Simulation summary

Q: What does r2SCAN give for NaMnGe in P4/nmm?
A: The lowest antisite pair formation energy is 1.91 eV.

Q: What does r2SCAN give for KLaSiO4 in Pnma?
A: The optical dielectric constant calculated with r2SCAN is 3.31.

Q: What does r2SCAN give for Cs2HfW3O12 in R-3m?
A: The density ρ is 6.97 g/cc, the ΔE vs. competing phases is 16 meV atom⁻¹ and the cohesive energy (E_coh) is 6.29 eV atom⁻¹.

Q: What does r2SCAN give for TmNi2Si2 in I4/mmm?
A: The mean atomic volume is 14.4 Å3/atom.